r²SCAN-D4//ωB97X-D3(BJ) run on the gas-phase ion-pair formation e⁻ + Mg(NMe2)2 → Mg(NMe2)⁻ + NMe2⁺ (rearranged) + e⁻ (remark: not checked against measurements) finished: 0 K thermochemical threshold energy = 7.47 eV
B2GP-PLYP-D3(BJ)//ωB97X-D3(BJ) run on process e⁻ + Fe(CO)4(PF3) → Fe(CO)3(PF3)⁻ + CO (DEA, gas phase) (remark: not checked against measurements; the double hybrid and the other functionals disagree; spin-contaminated) finished: 0 K thermochemical threshold energy = 0.90 eV
B2GP-PLYP-D3(BJ)//ωB97X-D3(BJ) run on the gas-phase dissociative ionization e⁻ + MnCp(C2H4)(CO)2 → MnCp(CO)2 + C2H4⁺ + 2 e⁻ (remark: not checked against measurements; the double hybrid and the other functionals disagree; a ground state's spin is unsure; spin-contaminated) finished: 0 K thermochemical threshold energy = 12.61 eV
r²SCAN-D4//ωB97X-D3(BJ) run on the gas-phase dissociative ionization e⁻ + GeCl3(SMe) → GeCl3 + SMe⁺ (rearranged) + 2 e⁻ (remark: not checked against measurements) finished: 0 K thermochemical threshold energy = 10.86 eV
ωB97M-V//ωB97X-D3(BJ) run on gas-phase dissociative ionization e⁻ + Hf(vinyl)(NMe2)3 → Hf(NMe2)3 + C2H3⁺ + 2 e⁻ (remark: not checked against measurements) finished: 0 K thermochemical threshold energy = 12.42 eV
PBE0-D3(BJ)//ωB97X-D3(BJ) run on gas-phase ion-pair formation e⁻ + MgCl(NMe2) → MgCl⁻ + NMe2⁺ (rearranged) + e⁻ (remark: not checked against measurements) finished: 0 K thermochemical threshold energy = 7.00 eV
ωB97M-V//ωB97X-D3(BJ) run on gas-phase dissociative electron attachment e⁻ + Se(OH)(OtBu) → Se(OH) + OtBu⁻ (remark: not checked against measurements) finished: 0 K thermochemical threshold energy = 0.69 eV
ωB97M-V//ωB97X-D3(BJ) run on gas-phase dissociative ionization e⁻ + NbF4(OtBu) → NbF4⁺ + OtBu + 2 e⁻ (remark: not checked against measurements) finished: 0 K thermochemical threshold energy = 12.28 eV